First-principles data

| Compound | Symmetry | Case | Method | Result |
|---|---|---|---|---|
| B8N7Sb | No. 42 | - | PBE0@PBE | computed direct band gap 2.867 eV |
| NiZnSn2 | No. 164 | -2% biaxial strain in the (0001) plane | PBE | strain component in the direction normal to (0001) 1.369 % |
| Ba2MgCl4I2 | No. 139 | at 1 GPa | HSE06@PBE | computed bandgap energy 4.55 eV |
| B20 CoGe | P213 | at 2 GPa | LDA | lowest zone-centre optic mode frequency (negative when imaginary) 148.0 1/cm |
| CoCuSi4 | No. 166 | at 8 GPa | PBEsol | lattice parameter a 3.795 Å; c 18.48 Å; ρ 5.074 g cm⁻³; average nearest-neighbour interatomic distance 2.277 Å; shortest Co–X distance (X in the first shell) 2.242 Å; distance from cobalt to the furthest atom in its first coordination sphere 2.296 Å |
| Hf5CN4 | No. 139 | -4.5% uniaxial strain along [110] | PBE | cell volume per atom 11.5 Å³/atom |
| Cu2MgHfS4 | No. 164 | - | PBEsol | near-Fermi-level density of states (DOS, window half-width ≈ 0.2 eV) 0.442 states/eV per atom |
| Pb3Cl5Br | No. 36 | at 4.5 GPa | PBEsol | cell volume per atom 24.4 Å³/atom |